a-Si3N4 with an areal density of 4.3 per nm² for NH2 and 4.3 per nm² for NH, reaction [C3H4F3S]* + MoO2Cl2 → Cl* + [C3H4F3S]MoO2Cl at a full inhibitor layer of CF3C2H4SH (bound by CF3C2H4SH + NH2* → C3H4SF3* + NH3; 3.4 per nm²), slab cell with a surface area of 1.16 nm² by rev-vdW-DF2//r2SCAN+rVV10 (remark: not checked against measurements; its edge-sharing tetrahedra may be unusually reactive; one patch of a glass that a learned potential made; the slab has a lower form) → E(adsorbed products) − E(separated reactants) -0.57 eV, ΔE_r for non-interacting reactants going to non-interacting products 0.26 eV
gas-phase reaction In(vinyl)Cl2 → InCl2 + vinyl by CCSD(T)//PBE0-D3(BJ) (remark: not checked against measurements) → bond dissociation enthalpy, ΔH_298 292.9 kJ mol⁻¹